orthorhombic Zr₃AlN (Cmcm, no. 63) was studied in r²SCAN, where its density of states at the Fermi level equals 0.51 per eV per atom.

tetragonal Y₂Rh₃IrP₄ (P4̄m2, no. 115) was studied in r²SCAN, where its density of states at the Fermi level equals 0.38 per eV per atom.

orthorhombic LaY₅Au₆ (Cmmm, no. 65) was studied in r²SCAN, where its density of states at the Fermi level equals 0.60 per eV per atom.

orthorhombic Ta₇B₄C₄ (Immm, no. 71) was studied in r²SCAN, where its density of states at the Fermi level equals 0.17 per eV per atom.

Within r²SCAN, tetragonal Hf₅Fe₄Ir (P4/mmm, no. 123) is found to have a density of states at the Fermi level of 0.34 per eV per atom.

Within r²SCAN+rVV10, monoclinic TiSeS (P2/m, no. 10) is found to have a density of states at the Fermi level of 0.097 per eV per atom.

Within r²SCAN+rVV10, orthorhombic Y₄CCl₆ (Pbam, no. 55) is found to have a density of states at the Fermi level of 0.31 per eV per atom.

ScCo6P4 (P-6m2) was studied in r²SCAN, where its density of states at the Fermi level equals 0.067 per eV per atom.

Within r²SCAN, monoclinic Ti₃ZnIn (C2/m, no. 12) is found to have a density of states at the Fermi level of 0.62 per eV per atom.

Within r²SCAN, trigonal La₃OS₂ (P3̄m1, no. 164) is found to have a density of states at the Fermi level of 0.48 per eV per atom.

orthorhombic Y₂MnFe₂ (Pmmn, no. 59) was studied in r²SCAN, where its density of states at the Fermi level equals 0.71 per eV per atom.

Within r²SCAN, tetragonal TaMn₂Pt₉ (P4/mmm, no. 123) is found to have a density of states at the Fermi level of 0.71 per eV per atom.